Within r2SCAN with HSE06 band edges, the point defect Fe$_{Sb}$ in BaClO$_{2}$Sb in Cmcm (at the allowed chemical potentials that minimize its formation energy) is found to have a defect formation energy at mid-gap of 0.74 eV.

The point defect F$_{O}$ in Ba$_{4}$Nb$_{2}$O$_{12}$Te in R3m (Wyckoff site 9b, x = 0.17, y = 0.83, z = 0.5, growth conditions minimizing the defect formation energy) was studied in r2SCAN with HSE06 band edges (remark: further charges may be stable), where its defect formation energy at mid-gap equals 0.47 eV.

The point defect Ca$_{Dy}$ in Cl$_{6}$DyNa$_{3}$ in P2$_{1}$/c (at the allowed chemical potentials that minimize its formation energy) was studied in r2SCAN+rVV10 with HSE06 band edges (remark: further charges may be stable), where its defect formation energy at mid-gap equals -0.12 eV.

Within r2SCAN with HSE06 band edges, the point defect N$_{O}$ in Al$_{10}$B$_{12}$Ba$_{8}$O$_{41}$ in P$\bar{1}$ (2i site at (0.2, 0.85, 0.33), under the growth conditions most favorable for the defect) (remark: further charges may be stable) is found to have a defect formation energy at mid-gap of 2.13 eV.

Within r2SCAN with HSE06 band edges, the point defect Pb$_{Bi}$ in Bi$_{2}$O$_{11}$Te$_{4}$ in P2$_{1}$/c (4e position (0.35, 0.61, 0.92), grown under conditions most conducive to this defect) (remark: further charges may be stable) is found to have a defect formation energy at mid-gap of 0.05 eV.

Within r2SCAN with HSE06 band edges, the point defect H$_{i}$ in BaMgO$_{8}$Si$_{2}$Sr$_{2}$ in P$\bar{3}$m1 (at the allowed chemical potentials that minimize its formation energy) is found to have a defect formation energy at mid-gap of 1.15 eV.

Within r2SCAN with HSE06 band edges, the point defect S$_{P}$ in IrPTe in Pbca (at the allowed chemical potentials that minimize its formation energy) is found to have a defect formation energy at mid-gap of 0.84 eV.

A vanadium atom occupying a Zn lattice site in ordered Cd$_{0.5}$Zn$_{0.5}$Se in Cm (Wyckoff position 2a at (0.49, 0, 0.48), chemical potentials most favourable to the defect) was studied in r2SCAN+rVV10 with HSE06 band edges, where its defect formation energy at mid-gap equals 0.80 eV.

Within r2SCAN+rVV10 with HSE06 band edges, B vacancy in BaB2Se4 in Cccm (in the growth that favours it most) is found to have a defect formation energy at mid-gap of 1.56 eV.

The point defect V$_{Sb}$ in BaO$_{6}$Sb$_{2}$ in P$\bar{3}$1m (at the allowed chemical potentials that minimize its formation energy) was studied in r2SCAN with HSE06 band edges, where its defect formation energy at mid-gap equals 8.00 eV.

Within r2SCAN+rVV10 with HSE06 band edges, the point defect S$_{Se}$ in ordered ZrSe$_{0.5}$S$_{1.5}$ in C2/m (at the allowed chemical potentials that minimize its formation energy) is found to have a defect formation energy at mid-gap of -0.01 eV.

Within r2SCAN+rVV10 with HSE06 band edges, Er on La's site in La3CuSnSe7 in P63 (in the growth that favours it most) (remark: further charges may be stable) is found to have a defect formation energy at mid-gap of 0.34 eV.

The point defect S$_{Cl}$ in Cl$_{2}$Re$_{3}$Se$_{4}$Tl in P$\bar{1}$ (2i site at (0.08, 0.92, 0.24), under the growth conditions most favorable for the defect) was studied in r2SCAN+rVV10 with HSE06 band edges, where its defect formation energy at mid-gap equals 0.86 eV.

The point defect V$_{Te}$ in ordered AgTe$_{0.5}$S$_{1.5}$ in Cc (at the allowed chemical potentials that minimize its formation energy) was studied in r2SCAN with HSE06 band edges (remark: further charges may be stable), where its defect formation energy at mid-gap equals 0.94 eV.

Within r2SCAN with HSE06 band edges, Pm on Zn's site in ZnS in P3m1 (site 1b at 1/3 2/3 0.38, in the growth that favours it most) (remark: further charges may be stable) is found to have a defect formation energy at mid-gap of 1.29 eV.

Al on Si's site in Zn2GeSiN4 in P21 (in equilibrium with the phases into which the crystal would decompose) was studied in r2SCAN with HSE06 band edges (remark: further charges may be stable), where its defect formation energy at mid-gap equals 0.90 eV.